compound & symmetry & theory & remark & result \\
\hline
Cu2ZnGeTe4 & I-4 & HSE06 & doubtful & computed largest gap near E_F 0.694 eV \\
RbKAu2S2 & Amm2 & PBEsol & - & computed largest gap near E_F 1.841 eV; computed gap between the highest occupied and lowest unoccupied levels 1.841 eV \\